First-principles data

Co₃Mo₂Al in P4/mmm was studied in MACE-MPA-0 (machine-learned potential), where its C44 equals 140.9 GPa, its polycrystalline Poisson's ratio ν (Hill average) equals 0.300, its polycrystalline longitudinal sound velocity equals 6.774 km/s, its shear sound speed (polycrystalline) equals 3.622 km/s and its Debye characteristic temperature from elastic data equals 519.6 K.

TiPtS₂Se₂ in P-3m1 was studied in rev-vdW-DF2, where its C44 equals 16.81 GPa and its polycrystalline Poisson's ratio ν (Hill average) equals 0.253.

CdHg₃Zn₃Se₇ in R3m was studied in PET-MAD-S 1.6 (machine-learned potential), where its C44 equals 16.44 GPa, its polycrystalline Poisson's ratio ν (Hill average) equals 0.340, its polycrystalline longitudinal sound velocity equals 3.412 km/s, its shear sound speed (polycrystalline) equals 1.679 km/s and its Debye characteristic temperature from elastic data equals 188.3 K.

In₂Al₄As₅Bi in P3m1 was studied in SOGGA, where its C44 equals 23.35 GPa, its polycrystalline Poisson's ratio ν (Hill average) equals 0.301, its polycrystalline longitudinal sound velocity equals 4.455 km/s, its shear sound speed (polycrystalline) equals 2.376 km/s and its Debye characteristic temperature from elastic data equals 267.5 K.

Within PET-OMat-S (machine-learned potential), Zr4CrN5 in R-3m is found to have a C44 of 156.5 GPa, a polycrystalline Poisson's ratio ν (Hill average) of 0.258, a polycrystalline longitudinal sound velocity of 7.615 km/s, a shear sound speed (polycrystalline) of 4.348 km/s and a Debye characteristic temperature from elastic data of 639.0 K.

Fe4CoSn2 in R-3m was studied in MACE-MPA-0 (machine-learned potential), where its C44 equals 43.42 GPa, its polycrystalline Poisson's ratio ν (Hill average) equals 0.343, its polycrystalline longitudinal sound velocity equals 4.859 km/s, its shear sound speed (polycrystalline) equals 2.375 km/s and its Debye characteristic temperature from elastic data equals 330.1 K.

ordered RuIn₀.₂Al₀.₈ in P4/mmm was studied in PET-OMAD-S (machine-learned potential), where its C44 equals 117.6 GPa, its polycrystalline Poisson's ratio ν (Hill average) equals 0.297, its polycrystalline longitudinal sound velocity equals 6.054 km/s, its shear sound speed (polycrystalline) equals 3.251 km/s and its Debye characteristic temperature from elastic data equals 450.8 K.

Pd₃GeSe₅ in R3 was studied in SevenNet-0 (machine-learned potential), where its C44 equals 5.96 GPa, its polycrystalline Poisson's ratio ν (Hill average) equals 0.444, its polycrystalline longitudinal sound velocity equals 3.526 km/s, its shear sound speed (polycrystalline) equals 1.117 km/s and its Debye characteristic temperature from elastic data equals 138.8 K.